First-principles data

Zn3Mg3SiO8 (space group C2/m) by PBEsol (remark: doubtful) => hole mass (harmonic mean over directions) 0.842 m_e
InYP2O8 (space group I-4m2) by r2SCAN => hole mass (harmonic mean over directions) 2.732 m_e, shear modulus (Hill average) 66.68 GPa, Young's modulus (Hill average) 174.7 GPa, highest zone-centre vibration of the computed cell 1066 cm⁻¹, energy of mixing from YPO4 and InPO4 in the I41/amd structure 8.830 meV/atom, Poisson's ratio (Hill average) 0.310
Zr4Pt4PbGeSn2 (space group Cm) by MGGAC => hole mass (harmonic mean over directions) 0.432 m_e
Cd3PbSeTe3 (space group R3m) by r2SCAN => hole mass (harmonic mean over directions) 0.526 m_e
Ag2LiRbTe2 (space group P-3m1) by optB88-vdW => hole mass (harmonic mean over directions) 0.225 m_e
Al6ScInN8 (space group P3m1) by WC => hole mass (harmonic mean over directions) 0.829 m_e
HgNa2Rb2As2 (space group R-3m) by LDA (remark: doubtful) => hole mass (harmonic mean over directions) 1.181 m_e
AuRb5I4 (space group I4/mmm) by PBEsol => hole mass (harmonic mean over directions) 1.894 m_e, shear modulus (Hill average) 5.22 GPa, Young's modulus (Hill average) 13.53 GPa, elastic constant C11 17.84 GPa, elastic constant C12 12.39 GPa